DD-RSH-CAM run on rutile (titanium dioxide), Br_O center (remark: a further charge may be stable; this method missed its lab check) finished: highest thermodynamically stable charge state = 1 e, lower end of the stable charge-state range = 0.00 e
r2SCAN+rVV10 with HSE06 band edges run on wurtzite cadmium selenide, O_i center (remark: a lower state may be missing) finished: highest thermodynamically stable charge state = 1 e, lower end of the stable charge-state range = 0.00 e